ordered Mg$_{0.5}$Zn$_{0.5}$Se (11$\bar{2}$0) (R3m), 4.1 Å thin film by PBE0@PBE → ionisation energy 7.18 eV
ordered Mg$_{0.8}$Zn$_{0.2}$O (I4/m) by GGA-PBEsol → volume per atom 9.4 Å3/atom
MnCdSe$_2$ (11$\bar{2}$0) (R3m), 6.4 Å thin film by GGA-PBE → E$_{surf}$ 0.34 J m⁻²
ordered Cd$_{0.5}$Zn$_{0.5}$S (11$\bar{2}$0) (P3m1), 5.9 Å thin film by GGA-PBE → ionisation energy 6.14 eV